At the r2SCAN on r2SCAN+rVV10 geometries level, an N atom (in C6H16N, which has no bond to the surface; bonded to H and 3 C) of reacted NEt3 (turned into C6H16N (with H from the slab, with no bond to the surface)) on 1 ML H(fcc)/Ru(0001) (coverage 0.99 × 10¹⁴ cm⁻²) (remark: other products may be lower) shows a Bader effective charge of nitrogen in the ground state of -1.10 e.
At the r2SCAN+rVV10//rev-vdW-DF2 level, the elementary step HCHO* → CH₂* + O* at the Ni/Si-terminated (111) surface of NiSi (remark: not checked against measurements) shows an energy change of the surface reaction, each species adsorbed on its own of -1.28 eV.
At the LAK on r2SCAN geometries level, an O atom (neighbours Ga at 1.92 Å (which has 3 O), Zn at 1.95 Å (4 O), In at 2.06 Å (4 O), In at 2.31 Å (5 O); 2.47 Å from the defect) at an O vacancy (charge +1; the missing O was bonded to 2 In, 1 Ga and 1 Zn; nearest metals Ga at 1.6 Å, In at 2.2 Å, In at 2.3 Å, Zn at 2.6 Å and Ga at 3.2 Å) in amorphous indium gallium zinc oxide with an atomic ratio of In:Ga:Zn = 3:1:1 (remark: a learned potential made the glass; the structure isn't a minimum in HSE06; it may ionize in a larger cell; this form is never the stable one in HSE06) shows a Ns↑ − Ns↓ in the atom's PAW sphere of 0.009 electrons and a np↑ − np↓ within the atomic PAW sphere of 0.063 electrons.
At the HSE06 + Boltzmann transport with a constant mean free path level, SnPdSc (P6̄2c, no. 190) (r2SCAN-relaxed structure) (remark: the same calculation in r2SCAN missed its lab check; so anisotropic that a polycrystal's value can lie far from the mean) shows a Hall carrier density at 295 K from the absolute value of the average Hall coefficient of 5.74 ×10²² cm⁻³ and a Hall mobility per nm of mean free path at 295 K of 0.223 cm²/Vs.